Simulation summary

Formula & Space group & Theory & Density [g/cm³] & Mean distance to the nearest neighbour [Å] & Lattice constant a [Å] & Lattice constant b [Å] & Lattice constant c [Å] & Mean distance from the Bi site to its 12 nearest neighbours [Å] \\
\hline
Au$_2$AgBi$_3$In$_2$ & C222 & PBEsol & 11.97 & 3.087 & 6.534 & 6.726 & 8.574 & 3.256 \\